formula  space group  system  method  ΔH_f [eV atom⁻¹]
orthorhombic LaTa₅B₄C₂  Pmmm  spin-restricted  DFT-PBE  -0.58
orthorhombic CoIn₂  Fddd  -  DFT-PBE  0.03
cubic ScGa₃P₄  P4̄3m  -  DFT-HSE06  -0.59
tetragonal KNaEuTaO₅  P4/nmm  -  DFT-r2SCAN  -2.82
cubic cesium hexafluoroniobate (CsNbF₆)  Fm3̄m  -  DFT-r2SCAN  -3.39
cubic FeBe₄Al  F4̄3m  -  DFT-PBE  -0.23
orthorhombic ordered Hg₀.₅Cd₀.₅F₂  Pmc2₁  -  optB86b-vdW  -1.87
monoclinic ordered Mg₀.₇₅Zn₀.₂₅Se  Pm  -  HSEsol  -1.26
2H-BaCoO3  P63/mmc  -  r2SCAN+U  -1.96
tetragonal BaPt₂Al₄Sn  P4mm  -  DFT-r2SCAN  -0.82
trigonal CaCd₂P₂  P3̄m1  -  DFT-PBEsol  -0.60
trigonal Li₂NbAs₂  P3̄m1  -  DFT-r2SCAN  -0.64
hexagonal Y₃Au₂HgIn₃  P6̄2m  -  DFT-r2SCAN  -0.75
monoclinic IrVO₄  Cc  -  DFT-r2SCAN  -1.77
SrNi12  I4/mmm  -  DFT-r2SCAN  0.06
tetragonal RbInTe₂  I4/mcm  -  DFT-PBE  -0.71
CsLiGe2  Fd-3m  -  DFT-r2SCAN  -0.32
tetragonal CaNi₂Ge₂  I4/mmm  -  r2SCAN+rVV10  -0.57
rhombohedral PbFe₂O₄  R3̄  -  r2SCAN+U  -1.49
orthorhombic FeTi₂O₆  Fddd  -  r2SCAN+U  -2.56
tetragonal Mg₂MnN₂  I4/mmm  -  DFT-r2SCAN  -0.66
orthorhombic CoScTe  Pnma  -  DFT-r2SCAN  -0.56
orthorhombic ordered Na₀.₅Li₁.₅Te  Pmn2₁  -  DFT-r2SCAN  -1.15
KCuMnS2  I-4m2  -  DFT-r2SCAN  -1.04